When tricadmium silicate(101) surface (P4/nmm) is calculated with r2SCAN, the electron affinity E<sub>ea</sub> calculated with a semilocal XC functional is 4.74 eV and the ionisation potential from a semi-local functional is 6.30 eV.